First-principles data

## (0001) face of beta-Si₃N₄ bearing 6.0 NH₂ and 6.0 NH species per square nanometre, surface N atom (bonded to 2 Si, and to In of the adsorbate; 1.5 Å below the adsorbate-free surface's top heavy atom) beside the adsorbed product of the step N-InMe2* + NH3 → N-InMe(NH2)* + CH4 (earlier: InMe3 binds at N-H and loses Me as CH4), coverage 0.67 per nm²
r²SCAN ΔSCF on r²SCAN+rVV10 geometries results
remark: its lab check passed, but had no case like this; the product may have lower forms
core-level N 1s binding energy (from the vacuum level of the adsorbate-free surface, calibrated to one measured line): 399.81 eV
core-level N 1s binding-energy shift (relative to the substrate's own line): -0.61 eV
initial-state part of the N 1s shift (relative to the substrate's own line): -0.43 eV
final-state (screening) part of the N 1s shift (relative to the substrate's own line): -0.18 eV

## Mo(110) with adsorbed Mo(NO)
rev-vdW-DF2 results
remark: this method missed its lab check; a ligand is bound by another atom than usual; some starts fell apart, so it may be short-lived
formation energy (against Mo(s), NH3(g), H2O(g) and H2(g)): 1.50 eV

## *CH₃CO → *CH₂CO + *H over Ru(0001)
rev-vdW-DF2 results
remark: not checked against measurements
reaction energy (each species adsorbed separately): -0.22 eV

## the first intermediate in the aqueous cleavage of the Si-Si bond of SiH2(OH)-Si(SiH3)2GeH3 (a cluster model of SiGe) by HF, 3 further explicit waters, etchant at 1 mol/L, associative path; at this point: adduct
ωB97M-V/SMD//B3LYP-D4 results
Si-Si Wiberg bond order (bond to the leaving group): 0.89
intrinsic atomic orbital charge on the central Si: 1.01 e
intrinsic atomic orbital charge on the leaving Si: -0.19 e
Si-F Wiberg bond order (new bond): 0.36